First-principles data

Formula & Symmetry & Functional & Shear elastic modulus [GPa] & Young's modulus (Y) [GPa] & Poisson's ratio (μ) & Density [g cm⁻³] & Incompressibility K [GPa] & Universal anisotropic index \\
\hline
K2CdAu4S4 & Ibam & r2SCAN & 8.7 & 23.8 & 0.37 & 6.68 & 31.2 & 0.45 \\